Calculated properties

With r2SCAN+rVV10, we obtain for Cs₃KCdCl₆ (space group No. 167) a V_zz(Cs) of -4.80 ×10²¹ V/m², an asymmetry parameter of the electric field gradient at Cs of 0.70, a modulus of the cesium nuclear quadrupole coupling e²Qq/h of 0.398 MHz, a highest nuclear quadrupole resonance frequency of cesium of 0.081 MHz, a V_zz(K) of -2.15 ×10²¹ V/m² and an asymmetry parameter of the electric field gradient at K of 0.00.
With r2SCAN+rVV10, we obtain for Y₄AuPTe₂ (space group No. 10) a V_zz(P) of 0.60 ×10²¹ V/m² and an asymmetry parameter of the electric field gradient at P of 0.61.
Calculations on Au₁₃Al₂ (space group No. 2) with r2SCAN meta-GGA yield a V_zz(Al) of 0.70 ×10²¹ V/m², an asymmetry parameter of the electric field gradient at Al of 0.14, a modulus of the aluminum nuclear quadrupole coupling e²Qq/h of 2.48 MHz and a highest nuclear quadrupole resonance frequency of aluminum of 0.741 MHz.
With r2SCAN+rVV10, we obtain for BeSb₂F₁₂ (space group No. 1) a V_zz(Be) of -0.079 ×10²¹ V/m², an asymmetry parameter of the electric field gradient at Be of 0.44, a modulus of the beryllium nuclear quadrupole coupling e²Qq/h of 0.101 MHz and a highest nuclear quadrupole resonance frequency of beryllium of 0.052 MHz.
Calculations on Ca₂PbSe₃ (space group No. 71) with r2SCAN+rVV10 yield a V_zz(Ca) of 0.31 ×10²¹ V/m², an asymmetry parameter of the electric field gradient at Ca of 0.44, a modulus of the calcium nuclear quadrupole coupling e²Qq/h of 0.303 MHz, a highest nuclear quadrupole resonance frequency of calcium of 0.064 MHz, a V_zz(Pb) of -8.97 ×10²¹ V/m² and an asymmetry parameter of the electric field gradient at Pb of 0.02.
With r2SCAN+rVV10, we obtain for Bi₂Cu₂InO₄Te₂ (space group No. 139) a V_zz(Bi) of -27.1 ×10²¹ V/m², an asymmetry parameter of the electric field gradient at Bi of 0.00, a modulus of the bismuth nuclear quadrupole coupling e²Qq/h of 276 MHz, a highest nuclear quadrupole resonance frequency of bismuth of 46.1 MHz, a V_zz(Cu) of 0.52 ×10²¹ V/m² and an asymmetry parameter of the electric field gradient at Cu of 0.00.
With r2SCAN meta-GGA, we obtain for KBi3O4Cl2 (space group Cmcm) a V_zz(K) of 0.49 ×10²¹ V/m², an asymmetry parameter of the electric field gradient at K of 0.62, a modulus of the potassium nuclear quadrupole coupling e²Qq/h of 0.710 MHz, a highest nuclear quadrupole resonance frequency of potassium of 0.377 MHz, a V_zz(O) of -7.20 ×10²¹ V/m² and an asymmetry parameter of the electric field gradient at O of 0.29.
With r2SCAN+rVV10, we obtain for Pb₂SbBr (space group No. 166) a V_zz(Pb) of 8.22 ×10²¹ V/m², an asymmetry parameter of the electric field gradient at Pb of 0.00, a V_zz(Sb) of -4.58 ×10²¹ V/m², an asymmetry parameter of the electric field gradient at Sb of 0.00, a modulus of the antimony nuclear quadrupole coupling e²Qq/h of 60.1 MHz and a highest nuclear quadrupole resonance frequency of antimony of 18.0 MHz.
With r2SCAN meta-GGA, we obtain for La₁₄YSn (space group No. 123) a V_zz(Sn) of -0.90 ×10²¹ V/m² and an asymmetry parameter of the electric field gradient at Sn of 0.00.
Calculations on BaMg₂AuGe (space group No. 107) with r2SCAN meta-GGA yield a V_zz(Ba) of 9.97 ×10²¹ V/m², an asymmetry parameter of the electric field gradient at Ba of 0.00, a modulus of the barium nuclear quadrupole coupling e²Qq/h of 56.9 MHz, a highest nuclear quadrupole resonance frequency of barium of 28.5 MHz, a V_zz(Mg) of -0.46 ×10²¹ V/m² and an asymmetry parameter of the electric field gradient at Mg of 0.77.
Calculations on Tl₂PuO₂Cl₄ (space group No. 12) with r2SCAN+U yield a V_zz(Cl) of -5.88 ×10²¹ V/m², an asymmetry parameter of the electric field gradient at Cl of 0.66, a modulus of the chlorine nuclear quadrupole coupling e²Qq/h of 11.6 MHz and a highest nuclear quadrupole resonance frequency of chlorine of 6.20 MHz.
Calculations on PuBO3 (space group P21/m) with r2SCAN+U yield a V_zz(B) of 2.68 ×10²¹ V/m², an asymmetry parameter of the electric field gradient at B of 0.02, a modulus of the boron nuclear quadrupole coupling e²Qq/h of 2.63 MHz and a highest nuclear quadrupole resonance frequency of boron of 1.31 MHz.
Calculations on calcium orthosilicate (Ca₂SiO₄) (space group No. 15) with r2SCAN meta-GGA yield a V_zz(Si) of -2.28 ×10²¹ V/m² and an asymmetry parameter of the electric field gradient at Si of 0.60.
Calculations on LaScTeO₆ (space group No. 163) with r2SCAN meta-GGA yield a V_zz(La) of -5.44 ×10²¹ V/m², an asymmetry parameter of the electric field gradient at La of 0.00, a modulus of the lanthanum nuclear quadrupole coupling e²Qq/h of 27.1 MHz, a highest nuclear quadrupole resonance frequency of lanthanum of 5.81 MHz, a V_zz(Sc) of 2.67 ×10²¹ V/m² and an asymmetry parameter of the electric field gradient at Sc of 0.00.
With r2SCAN+rVV10, we obtain for KTb(C₂O₄)(SO₄)·H₂O (space group No. 14) a V_zz(K) of -1.72 ×10²¹ V/m², an asymmetry parameter of the electric field gradient at K of 0.30, a modulus of the potassium nuclear quadrupole coupling e²Qq/h of 2.51 MHz, a highest nuclear quadrupole resonance frequency of potassium of 1.27 MHz, a V_zz(S) of -1.46 ×10²¹ V/m² and an asymmetry parameter of the electric field gradient at S of 0.71.
Calculations on Ca₅Pd₄Zn (space group No. 123) with r2SCAN meta-GGA yield a V_zz(Zn) of 2.63 ×10²¹ V/m², an asymmetry parameter of the electric field gradient at Zn of 0.00, a modulus of the zinc nuclear quadrupole coupling e²Qq/h of 7.77 MHz and a highest nuclear quadrupole resonance frequency of zinc of 2.33 MHz.
With r2SCAN meta-GGA, we obtain for LaGa2Al4 (space group Cmmm) a V_zz(La) of 4.73 ×10²¹ V/m², an asymmetry parameter of the electric field gradient at La of 0.18, a modulus of the lanthanum nuclear quadrupole coupling e²Qq/h of 23.6 MHz, a highest nuclear quadrupole resonance frequency of lanthanum of 5.03 MHz, a V_zz(Ga) of 1.58 ×10²¹ V/m² and an asymmetry parameter of the electric field gradient at Ga of 0.60.
Calculations on SrSiN₂ (space group No. 14) with r2SCAN meta-GGA yield a V_zz(Sr) of -9.23 ×10²¹ V/m², an asymmetry parameter of the electric field gradient at Sr of 0.92, a modulus of the strontium nuclear quadrupole coupling e²Qq/h of 68.1 MHz, a highest nuclear quadrupole resonance frequency of strontium of 10.5 MHz, a V_zz(Si) of 1.91 ×10²¹ V/m² and an asymmetry parameter of the electric field gradient at Si of 0.11.
Calculations on YMg₂Ga₉ (space group No. 123) with r2SCAN meta-GGA yield a V_zz(Y) of 1.15 ×10²¹ V/m², an asymmetry parameter of the electric field gradient at Y of 0.00, a V_zz(Mg) of 0.08 ×10²¹ V/m², an asymmetry parameter of the electric field gradient at Mg of 0.00, a modulus of the magnesium nuclear quadrupole coupling e²Qq/h of 0.397 MHz and a highest nuclear quadrupole resonance frequency of magnesium of 0.119 MHz.
With r2SCAN meta-GGA, we obtain for Ca₂MgPt₄Ge₃ (space group No. 115) a V_zz(Ca) of 1.23 ×10²¹ V/m², an asymmetry parameter of the electric field gradient at Ca of 0.14, a modulus of the calcium nuclear quadrupole coupling e²Qq/h of 1.21 MHz, a highest nuclear quadrupole resonance frequency of calcium of 0.260 MHz, a V_zz(Mg) of -0.07 ×10²¹ V/m² and an asymmetry parameter of the electric field gradient at Mg of 0.00.
Calculations on YbBiO₄ (space group No. 13) with r2SCAN meta-GGA yield a V_zz(Bi) of -20.7 ×10²¹ V/m², an asymmetry parameter of the electric field gradient at Bi of 0.02, a modulus of the bismuth nuclear quadrupole coupling e²Qq/h of 211 MHz and a highest nuclear quadrupole resonance frequency of bismuth of 35.1 MHz.
With r2SCAN+rVV10, we obtain for NpSbSe4 (space group C2/m) a V_zz(Sb) of 3.61 ×10²¹ V/m², an asymmetry parameter of the electric field gradient at Sb of 0.77, a modulus of the antimony nuclear quadrupole coupling e²Qq/h of 47.4 MHz and a highest nuclear quadrupole resonance frequency of antimony of 13.0 MHz.
Calculations on RbCaPO₄ (space group No. 11) with r2SCAN meta-GGA yield a V_zz(Rb) of 3.22 ×10²¹ V/m², an asymmetry parameter of the electric field gradient at Rb of 0.70, a modulus of the rubidium nuclear quadrupole coupling e²Qq/h of 10.4 MHz, a highest nuclear quadrupole resonance frequency of rubidium of 5.61 MHz, a V_zz(Ca) of 1.82 ×10²¹ V/m² and an asymmetry parameter of the electric field gradient at Ca of 0.13.
With r2SCAN+rVV10, we obtain for Na(CH4ON2)Cl·H2O (space group C2) a V_zz(Na) of -1.14 ×10²¹ V/m², an asymmetry parameter of the electric field gradient at Na of 0.22, a modulus of the sodium nuclear quadrupole coupling e²Qq/h of 2.86 MHz, a highest nuclear quadrupole resonance frequency of sodium of 1.44 MHz, a V_zz(C) of 2.95 ×10²¹ V/m² and an asymmetry parameter of the electric field gradient at C of 0.06.